{"compound": "cubic TlPtNb", "space_group": "F-43m", "method": "PBEsol", "remark": "doubtful", "static k value": 34.3}
{"compound": "tetragonal MgCs2H4", "space_group": "I4/mmm", "system": "+2.4% (100) biaxial strain, out-of-plane dimension fixed", "method": "r2SCAN", "static k value": 10.9}
{"compound": "wurtzite MgTe", "space_group": "P63mc", "system": "-3% uniaxial strain along [11-20], other dimensions held", "method": "LDA", "static k value": 7.7, "expt.": "unstrained MgTe (β, wurtzite, P63mc): static permittivity = 6.1"}
{"compound": "LaYO2H2", "space_group": "P-4m2", "system": "2 + 2 superlattice", "method": "SG4", "static k value": 17.0}
{"compound": "BaSrSc2Te6", "space_group": "Cm", "method": "r2SCAN", "static k value": 16.0}
{"compound": "LiMgH3", "space_group": "R3c", "system": "+1.5% shear strain between [11-20] and [1-100]", "method": "r2SCAN", "static k value": 10.1}
{"compound": "LiBa2AgP2", "space_group": "P-6m2", "method": "PBEsol", "remark": "doubtful", "static k value": 27.0}
{"compound": "orthorhombic Sr4SiGeO8", "space_group": "F222", "method": "r2SCAN", "static k value": 8.4}